| Compound | Space group | System | Theory | Remark | Result |
|---|---|---|---|---|---|
| Ti4FeAl5 | P4/mmm, #123 | - | PBEsol+SOC | - | mean density of states in a window of roughly ±0.2 eV centred on EF 0.923 states/eV per atom |
| InGa3P2As2 | R3m | at 8 GPa | GGA-PBEsol | doubtful | average electron effective mass 0.19 m₀ |